Relaxed structures from a DFT study of Bi on Ge's site at the 90° Shockley partial in Ge (Fd-3m)

They can include metastable forms and reference structures, such as a clean host or a free molecule. Learned potentials proposed many of the starting structures, and made any amorphous part.

The defect in the dipole's cell (BiGe575, net moment 1 μB), relaxed in r2SCAN:
576
Lattice="19.6782 -19.7375 0.0104 21.9969 19.7375 -0.0297 0 0 16.0607" pbc="T T T"
Ge 20.51 -16.855 0.02
Ge 22.79 -16.016 0.015
Ge 15.744 -13.561 0.018
Ge 22.697 -13.559 0.011
Ge 18.06 -12.732 0.018
Ge 24.975 -12.693 0.008
Ge 11.011 -10.286 0.016
Ge 18.026 -10.266 0.012
Ge 24.947 -10.252 0.005
Ge 20.347 -9.448 0.01
Ge 20.375 -6.987 0.009
Ge 27.267 -6.999 -0.003
Ge 15.732 -6.156 0.002
Ge 22.699 -6.165 0.005
Ge 29.573 -6.199 0.02
Ge 8.611 -6.136 0.007
Ge 29.606 -3.755 0.03
Ge 36.332 -3.808 -0.008
Ge 15.83 -3.687 0.002
Ge 22.801 -3.704 0.004
Ge 3.827 -2.873 0.019
Ge 18.202 -2.88 0.002
Ge 25.133 -2.882 -0.004
Ge 18.515 -0.428 0.008
Ge 1.129 0.416 0.035
Ge 20.847 0.415 -0.011
Ge 35.576 2.819 0.038
Ge 7.672 2.92 -0.006
Ge 21.132 2.868 0.001
Ge 14.354 3.02 0.014
Ge 23.473 3.701 0.005
Ge 37.865 3.711 0.017
Ge 16.656 3.764 0
Ge 30.663 6.092 0.008
Ge 16.719 6.199 0.004
Ge 23.607 6.163 -0.007
Ge 33.007 6.945 -0.003
Ge 19.024 7.005 -0.004
Ge 25.951 6.975 -0.005
Ge 25.981 9.447 -0.008
Ge 12.158 9.456 -0.014
Ge 19.047 9.453 -0.001
Ge 14.458 10.252 0.022
Ge 21.349 10.282 -0.01
Ge 28.308 10.282 0.013
Ge 21.315 12.739 -0.01
Ge 28.286 12.756 -0.005
Ge 16.723 13.497 -0.012
Ge 23.618 13.566 -0.014
Ge 23.523 16.026 -0.013
Ge 18.9 16.831 -0.01
Ge 3.494 -0.411 0.082
Ge 7.949 0.452 0.07
Ge 30.629 3.584 0.085
Ge 14.434 12.684 0.058
Ge 31.921 -3.014 0.172
Ge 13.922 0.643 0.272
Ge 32.49 -0.686 0.724
Ge 11.602 0.651 1.301
Ge 34.803 -0.644 1.743
Ge 11.039 3.003 1.838
Ge 12.197 -6.079 1.942
Ge 12.231 -3.574 1.872
Ge 24.334 0.405 1.936
Ge 8.716 7.067 1.937
Ge 17.072 -16.856 2.04
Ge 19.358 -16.012 2.034
Ge 19.24 -13.555 2.022
Ge 26.125 -13.526 1.999
Ge 14.512 -12.79 2.023
Ge 21.541 -12.73 2.017
Ge 14.506 -10.293 2.011
Ge 21.506 -10.273 2.014
Ge 28.377 -10.25 1.983
Ge 16.844 -9.459 2.022
Ge 30.69 -9.498 2.002
Ge 9.838 -9.431 2.025
Ge 23.808 -9.439 2.014
Ge 30.683 -7.08 2.011
Ge 16.876 -6.98 2.022
Ge 23.833 -6.989 2.012
Ge 9.843 -6.922 2.009
Ge 19.221 -6.169 2.018
Ge 26.143 -6.172 2.005
Ge 5.03 -3.68 2.033
Ge 19.325 -3.702 2.02
Ge 26.233 -3.719 2.007
Ge 35.227 -3.033 2.018
Ge 21.673 -2.876 2.009
Ge 28.545 -2.917 2.045
Ge 7.353 -2.822 2.041
Ge 14.675 -2.815 1.987
Ge 28.805 -0.456 1.961
Ge 21.961 -0.421 1.988
Ge 17.486 0.423 2.037
Ge 39.375 0.417 1.998
Ge 4.268 2.889 2.015
Ge 17.709 2.88 2.015
Ge 24.653 2.858 1.986
Ge 34.185 3.534 2.012
Ge 27.051 3.645 1.981
Ge 20.028 3.705 2.011
Ge 6.511 3.771 1.98
Ge 13.267 3.899 1.994
Ge 27.129 6.127 1.989
Ge 34.17 6.055 1.997
Ge 20.144 6.162 2.003
Ge 13.297 6.303 2.009
Ge 29.491 6.924 2.03
Ge 15.607 7.034 2.011
Ge 22.464 6.996 2
Ge 29.507 9.432 2.007
Ge 15.611 9.46 2.024
Ge 22.497 9.458 2.001
Ge 17.903 10.277 2.007
Ge 24.818 10.282 1.998
Ge 17.867 12.719 2.01
Ge 24.794 12.749 1.997
Ge 20.152 13.554 2
Ge 27.111 13.591 2.002
Ge 20.054 16.004 1.996
Ge 22.331 16.847 1.994
Ge 22.022 19.308 2.007
Ge 32.974 -6.297 2.11
Ge 15.174 -0.385 2.083
Ge 4.67 0.439 2.088
Ge 31.724 2.756 2.141
Ge 32.963 -3.878 2.176
Ge 7.083 -0.351 2.195
Ge 31.098 0.348 2.424
Ge 11.738 -0.355 3.603
Ge 35.766 0.348 3.841
Ge 11.127 -2.762 3.907
Ge 38.179 -0.441 3.945
Ge 27.659 0.378 3.937
Ge 9.886 3.855 3.86
Ge 9.872 6.277 3.921
Ge 20.527 -16.848 4.038
Ge 22.802 -16.007 4.036
Ge 15.734 -13.583 4.024
Ge 22.694 -13.558 4.025
Ge 18.053 -12.748 4.026
Ge 24.98 -12.727 4.018
Ge 11.008 -10.3 4.025
Ge 18.024 -10.282 4.023
Ge 24.941 -10.284 4.016
Ge 20.345 -9.46 4.021
Ge 27.233 -9.467 3.999
Ge 13.336 -9.426 4.009
Ge 20.376 -6.998 4.019
Ge 27.234 -7.041 4.01
Ge 13.351 -6.921 3.983
Ge 29.544 -6.31 4.015
Ge 22.695 -6.168 4.017
Ge 8.68 -6.051 4.027
Ge 15.713 -6.129 4.027
Ge 29.571 -3.906 4.028
Ge 22.798 -3.711 4.012
Ge 15.786 -3.647 4.033
Ge 8.668 -3.53 4.02
Ge 3.796 -2.878 4.029
Ge 18.18 -2.864 4.029
Ge 25.119 -2.888 4.009
Ge 3.476 -0.417 4.037
Ge 25.345 -0.431 3.982
Ge 1.151 0.427 4.015
Ge 20.868 0.414 4.031
Ge 28.161 2.809 4.027
Ge 35.499 2.821 3.989
Ge 14.285 2.909 3.977
Ge 21.159 2.869 4.008
Ge 7.621 3.019 4.014
Ge 16.594 3.713 4.014
Ge 23.509 3.698 3.995
Ge 37.82 3.685 3.997
Ge 16.696 6.165 4.017
Ge 23.62 6.165 4
Ge 33 6.928 4.011
Ge 19.006 6.984 4.008
Ge 25.964 6.981 3.995
Ge 12.159 7.071 4.014
Ge 19.035 9.434 4.009
Ge 12.153 9.488 4.022
Ge 26.001 9.462 3.998
Ge 14.468 10.236 4.043
Ge 21.336 10.272 4.008
Ge 28.338 10.3 4.006
Ge 21.305 12.729 4.007
Ge 28.336 12.797 3.999
Ge 16.72 13.517 4.028
Ge 23.606 13.555 4.002
Ge 23.503 16.013 4
Ge 18.903 16.845 4.003
Ge 36.338 -3.779 4.052
Ge 18.496 -0.411 4.083
Ge 14.03 0.448 4.06
Ge 30.647 6.082 4.072
Ge 14.453 12.654 4.081
Ge 31.801 -3.011 4.188
Ge 30.606 3.576 4.157
Ge 8.049 0.631 4.299
Ge 31.237 -0.658 4.727
Ge 10.358 0.642 5.339
Ge 28.913 -0.65 5.747
Ge 39.354 0.41 5.949
Ge 10.919 2.983 5.869
Ge 17.031 -16.863 6.036
Ge 19.331 -16.026 6.04
Ge 19.229 -13.566 6.037
Ge 26.124 -13.51 6.04
Ge 14.558 -12.739 6.03
Ge 21.532 -12.741 6.034
Ge 14.529 -10.261 6.014
Ge 21.494 -10.284 6.032
Ge 28.385 -10.26 6.001
Ge 23.797 -9.458 6.023
Ge 30.684 -9.464 6.038
Ge 9.836 -9.437 6.032
Ge 16.862 -9.445 6.027
Ge 16.89 -6.976 6.022
Ge 23.815 -7.011 6.025
Ge 30.679 -7.044 6.047
Ge 9.843 -6.932 6.029
Ge 19.231 -6.167 6.025
Ge 26.121 -6.208 6.018
Ge 12.191 -6.086 6.007
Ge 26.179 -3.772 6.02
Ge 5.013 -3.7 6.022
Ge 19.338 -3.707 6.023
Ge 12.218 -3.584 5.98
Ge 28.482 -3.028 6.009
Ge 21.685 -2.877 6.022
Ge 35.171 -2.925 6.035
Ge 7.316 -2.818 6.017
Ge 34.893 -0.456 5.963
Ge 21.979 -0.425 6.03
Ge 24.313 0.42 6.009
Ge 4.276 2.901 6.032
Ge 17.693 2.872 6.02
Ge 24.626 2.873 6.014
Ge 13.229 3.743 5.996
Ge 20.021 3.698 6.006
Ge 27 3.686 6.009
Ge 34.32 3.665 6.031
Ge 6.524 3.794 6.044
Ge 34.235 6.142 6.012
Ge 13.266 6.188 6.005
Ge 20.139 6.158 6.014
Ge 27.109 6.156 6.013
Ge 8.733 7.046 5.956
Ge 15.573 6.987 6.028
Ge 22.463 6.986 6.007
Ge 29.462 6.97 6.041
Ge 15.594 9.426 6.047
Ge 22.496 9.448 6.01
Ge 29.496 9.46 6.021
Ge 17.895 10.244 6.02
Ge 24.817 10.269 6.006
Ge 17.871 12.686 6.019
Ge 24.788 12.737 6.005
Ge 20.148 13.555 6.014
Ge 27.103 13.574 6
Ge 20.059 16.013 6.013
Ge 22.339 16.852 6.009
Ge 22.041 19.319 5.985
Ge 32.979 -6.276 6.09
Ge 32.956 -3.856 6.144
Ge 14.629 -2.814 6.065
Ge 6.803 -0.381 6.128
Ge 4.501 0.435 6.069
Ge 17.313 0.428 6.091
Ge 31.995 2.799 6.131
Ge 14.888 -0.346 6.199
Ge 32.613 0.384 6.441
Ge 10.227 -0.386 7.616
Ge 27.938 0.335 7.847
Ge 10.85 -2.797 7.913
Ge 36.042 0.379 7.934
Ge 9.889 3.843 7.91
Ge 20.51 -16.854 8.049
Ge 22.79 -16.016 8.046
Ge 15.743 -13.561 8.043
Ge 22.697 -13.559 8.042
Ge 18.059 -12.733 8.046
Ge 24.975 -12.693 8.038
Ge 11.01 -10.286 8.042
Ge 18.024 -10.266 8.041
Ge 24.947 -10.252 8.034
Ge 13.348 -9.448 8.024
Ge 20.346 -9.449 8.039
Ge 27.249 -9.436 8.009
Ge 13.377 -6.96 7.998
Ge 20.374 -6.987 8.038
Ge 27.267 -6.998 8.026
Ge 15.731 -6.157 8.031
Ge 22.698 -6.165 8.034
Ge 29.574 -6.198 8.049
Ge 8.612 -6.135 8.033
Ge 36.324 -3.799 8.016
Ge 8.527 -3.66 8.025
Ge 15.829 -3.688 8.031
Ge 22.8 -3.704 8.034
Ge 3.828 -2.873 8.048
Ge 18.201 -2.88 8.03
Ge 25.132 -2.883 8.026
Ge 18.513 -0.428 8.034
Ge 25.51 -0.438 7.954
Ge 38.345 -0.437 7.992
Ge 20.844 0.415 8.012
Ge 28.199 2.803 7.973
Ge 35.55 2.822 8.03
Ge 7.674 2.92 8.026
Ge 21.126 2.867 8.016
Ge 14.354 3.02 8.043
Ge 30.612 3.596 8.041
Ge 23.463 3.704 8.005
Ge 37.846 3.711 8.028
Ge 16.657 3.764 8.029
Ge 30.655 6.101 8.03
Ge 16.72 6.199 8.034
Ge 23.602 6.165 8.02
Ge 9.865 6.264 7.965
Ge 33.004 6.945 8.014
Ge 12.164 7.037 8.008
Ge 19.025 7.005 8.024
Ge 25.945 6.98 8.019
Ge 12.159 9.457 8.017
Ge 19.047 9.452 8.029
Ge 25.979 9.451 8.019
Ge 21.349 10.282 8.019
Ge 28.305 10.289 8.018
Ge 21.315 12.739 8.019
Ge 28.285 12.76 8.012
Ge 16.721 13.504 8.017
Ge 23.619 13.566 8.015
Ge 23.523 16.027 8.017
Ge 18.895 16.833 8.018
Ge 29.607 -3.754 8.057
Ge 3.495 -0.411 8.113
Ge 1.129 0.416 8.065
Ge 7.95 0.453 8.101
Ge 14.458 10.253 8.054
Ge 14.433 12.686 8.091
Ge 31.921 -3.006 8.185
Ge 13.922 0.642 8.302
Ge 32.486 -0.668 8.71
Ge 11.603 0.651 9.332
Ge 34.793 -0.635 9.76
Ge 12.234 -3.57 9.901
Ge 11.042 3.003 9.87
Ge 26.126 -13.525 10.03
Ge 21.539 -12.731 10.047
Ge 14.508 -10.288 10.04
Ge 21.503 -10.275 10.043
Ge 28.377 -10.248 10.013
Ge 30.691 -9.495 10.033
Ge 9.842 -9.421 10.049
Ge 23.806 -9.441 10.044
Ge 30.683 -7.077 10.041
Ge 23.831 -6.991 10.042
Ge 9.845 -6.914 10.037
Ge 19.219 -6.17 10.047
Ge 26.141 -6.175 10.034
Ge 12.2 -6.073 9.97
Ge 19.321 -3.703 10.049
Ge 26.23 -3.724 10.036
Ge 35.223 -3.024 10.045
Ge 21.668 -2.879 10.037
Ge 14.677 -2.813 10.017
Ge 28.798 -0.462 9.986
Ge 21.951 -0.424 10.013
Ge 24.321 0.399 9.958
Ge 39.37 0.418 10.023
Ge 31.803 2.693 10.008
Ge 4.267 2.889 10.046
Ge 17.712 2.88 10.042
Ge 24.604 2.857 9.996
Ge 34.22 3.545 10.029
Ge 20.032 3.704 10.034
Ge 26.98 3.655 9.962
Ge 6.511 3.771 10.011
Ge 13.27 3.899 10.025
Ge 27.116 6.139 10.021
Ge 34.172 6.068 10.015
Ge 20.143 6.161 10.032
Ge 13.298 6.303 10.04
Ge 15.608 7.034 10.042
Ge 22.461 6.996 10.028
Ge 29.469 6.979 10.02
Ge 8.717 7.068 9.967
Ge 22.498 9.458 10.03
Ge 29.498 9.472 10.019
Ge 17.904 10.277 10.036
Ge 24.818 10.284 10.026
Ge 17.867 12.72 10.036
Ge 24.794 12.751 10.026
Ge 20.153 13.554 10.029
Ge 27.113 13.588 10.027
Ge 20.053 16.005 10.023
Ge 22.331 16.847 10.023
Ge 22.018 19.309 10.036
Ge 17.056 -16.855 10.057
Ge 19.347 -16.013 10.058
Ge 19.237 -13.557 10.051
Ge 14.517 -12.785 10.051
Ge 16.845 -9.458 10.051
Ge 16.875 -6.979 10.051
Ge 32.97 -6.284 10.138
Ge 5.032 -3.682 10.062
Ge 28.545 -2.923 10.074
Ge 7.354 -2.822 10.071
Ge 15.176 -0.383 10.112
Ge 4.67 0.438 10.119
Ge 17.489 0.424 10.066
Ge 15.611 9.46 10.056
Ge 32.957 -3.861 10.201
Ge 7.084 -0.352 10.226
Ge 31.102 0.325 10.443
Ge 11.74 -0.354 11.635
Ge 11.129 -2.761 11.938
Ge 35.761 0.339 11.869
Ge 9.887 3.855 11.89
Ge 24.979 -12.727 12.048
Ge 24.94 -10.284 12.046
Ge 27.233 -9.465 12.029
Ge 13.354 -9.401 12.04
Ge 20.369 -7.006 12.049
Ge 27.235 -7.038 12.041
Ge 13.361 -6.903 12.013
Ge 29.545 -6.307 12.046
Ge 22.686 -6.181 12.048
Ge 22.78 -3.729 12.042
Ge 25.097 -2.919 12.038
Ge 25.296 -0.473 12.007
Ge 38.178 -0.442 11.973
Ge 27.603 0.3 11.962
Ge 1.149 0.426 12.044
Ge 27.894 2.727 12.031
Ge 35.507 2.812 12.022
Ge 14.291 2.909 12.009
Ge 21.153 2.87 12.039
Ge 7.622 3.018 12.044
Ge 16.602 3.712 12.045
Ge 23.499 3.699 12.026
Ge 37.823 3.684 12.027
Ge 16.697 6.164 12.048
Ge 23.614 6.166 12.03
Ge 9.873 6.278 11.951
Ge 19.007 6.982 12.039
Ge 25.956 6.988 12.026
Ge 33.048 6.982 12.037
Ge 12.16 7.071 12.044
Ge 19.036 9.433 12.039
Ge 25.999 9.468 12.028
Ge 21.338 10.271 12.038
Ge 28.337 10.307 12.037
Ge 21.306 12.728 12.037
Ge 28.335 12.802 12.03
Ge 23.607 13.555 12.033
Ge 23.503 16.012 12.029
Ge 18.904 16.844 12.032
Ge 20.519 -16.849 12.065
Ge 22.796 -16.008 12.064
Ge 15.732 -13.584 12.054
Ge 22.693 -13.558 12.055
Ge 18.051 -12.751 12.057
Ge 11.029 -10.258 12.055
Ge 18.021 -10.284 12.053
Ge 20.342 -9.465 12.051
Ge 15.721 -6.119 12.057
Ge 8.681 -6.049 12.058
Ge 29.573 -3.901 12.061
Ge 36.34 -3.782 12.076
Ge 15.791 -3.64 12.063
Ge 8.669 -3.528 12.05
Ge 3.798 -2.882 12.059
Ge 18.184 -2.861 12.06
Ge 3.475 -0.419 12.067
Ge 18.497 -0.409 12.114
Ge 14.033 0.448 12.091
Ge 20.868 0.415 12.061
Ge 30.662 6.315 12.077
Ge 12.153 9.489 12.052
Ge 14.466 10.241 12.072
Ge 14.45 12.662 12.109
Ge 16.721 13.515 12.054
Ge 31.801 -2.999 12.223
Bi 30.569 3.571 12.248
Ge 8.049 0.63 12.329
Ge 31.235 -0.641 12.771
Ge 10.359 0.642 13.369
Ge 28.907 -0.642 13.786
Ge 10.92 2.983 13.899
Ge 14.533 -10.256 14.046
Ge 28.385 -10.259 14.031
Ge 26.122 -6.208 14.05
Ge 12.195 -6.082 14.038
Ge 12.22 -3.581 14.012
Ge 28.484 -3.025 14.041
Ge 7.316 -2.819 14.048
Ge 34.925 -0.483 14
Ge 24.305 0.412 14.043
Ge 39.352 0.408 13.98
Ge 13.23 3.743 14.026
Ge 20.028 3.697 14.046
Ge 13.266 6.188 14.035
Ge 20.14 6.158 14.047
Ge 27.107 6.159 14.038
Ge 8.732 7.047 13.986
Ge 22.464 6.985 14.042
Ge 22.497 9.447 14.042
Ge 17.896 10.244 14.049
Ge 24.818 10.269 14.04
Ge 17.871 12.685 14.047
Ge 24.788 12.737 14.037
Ge 20.149 13.554 14.043
Ge 27.105 13.569 14.037
Ge 20.06 16.012 14.043
Ge 22.339 16.852 14.039
Ge 22.04 19.319 14.016
Ge 17.029 -16.865 14.072
Ge 19.329 -16.027 14.071
Ge 19.227 -13.567 14.069
Ge 26.123 -13.51 14.07
Ge 14.564 -12.736 14.062
Ge 21.531 -12.741 14.065
Ge 21.493 -10.285 14.062
Ge 23.797 -9.459 14.054
Ge 30.684 -9.463 14.068
Ge 9.841 -9.43 14.068
Ge 16.865 -9.444 14.059
Ge 16.891 -6.975 14.054
Ge 23.815 -7.012 14.056
Ge 30.679 -7.042 14.078
Ge 9.845 -6.926 14.062
Ge 32.978 -6.269 14.121
Ge 19.232 -6.168 14.056
Ge 26.179 -3.772 14.052
Ge 5.014 -3.703 14.055
Ge 19.337 -3.707 14.055
Ge 21.683 -2.88 14.054
Ge 35.185 -2.943 14.068
Ge 14.632 -2.812 14.097
Ge 21.973 -0.427 14.063
Ge 4.5 0.434 14.099
Ge 17.317 0.429 14.123
Ge 4.273 2.901 14.06
Ge 17.698 2.873 14.055
Ge 24.593 2.869 14.058
Ge 26.952 3.687 14.073
Ge 34.398 3.677 14.091
Ge 6.521 3.794 14.073
Ge 34.238 6.154 14.055
Ge 15.573 6.988 14.057
Ge 29.455 7.005 14.1
Ge 15.594 9.427 14.075
Ge 29.492 9.486 14.065
Ge 32.958 -3.847 14.181
Ge 6.803 -0.382 14.158
Ge 14.891 -0.345 14.23
Ge 32.157 2.719 14.377
Ge 32.655 0.312 14.518
Ge 10.226 -0.386 15.647
Ge 10.85 -2.797 15.944
Ge 27.935 0.337 15.886
Ge 9.888 3.843 15.939
Ge 27.248 -9.437 16.04
Ge 13.377 -6.961 16.03
Ge 25.509 -0.438 15.988
Ge 38.352 -0.44 16.027
Ge 36.05 0.373 15.975
Ge 28.209 2.803 16.008
Ge 9.865 6.264 15.995
Ge 12.163 7.036 16.037
Ge 13.349 -9.449 16.056
Ge 8.527 -3.661 16.057
